{"compound": "Na3MgMn2O6", "space_group": "P1", "method": "HSE06", "computed smallest direct gap [eV]": 2.60}
{"compound": "Na3Ca2NpS6", "space_group": "C2/m", "method": "HSE06", "computed smallest direct gap [eV]": 1.99}
{"compound": "Ag4Ni3Sb2O10", "space_group": "C2/m", "method": "HSE06", "computed smallest direct gap [eV]": 2.04, "bandgap calculated with spin–orbit coupling (SOC) [eV]": 2.03}
{"compound": "Li5ScO4", "space_group": "P2/m", "method": "HSE06", "computed smallest direct gap [eV]": 5.71, "bandgap calculated with spin–orbit coupling (SOC) [eV]": 5.71}
{"compound": "KPuO2(AsO4)", "space_group": "P-1", "method": "HSE06", "computed smallest direct gap [eV]": 3.45}
{"compound": "Ac6WO12", "space_group": "R-3", "method": "HSE06", "computed smallest direct gap [eV]": 4.51, "bandgap calculated with spin–orbit coupling (SOC) [eV]": 4.29, "computed SOC-corrected minimum direct gap [eV]": 4.33}
{"compound": "Rb2CdCl2F2", "space_group": "I4/mmm", "method": "r²SCAN+rVV10", "computed smallest direct gap [eV]": 4.70}
{"compound": "C12H13NO4S", "space_group": "P-1", "method": "HSE06", "computed smallest direct gap [eV]": 4.39, "bandgap calculated with spin–orbit coupling (SOC) [eV]": 4.27}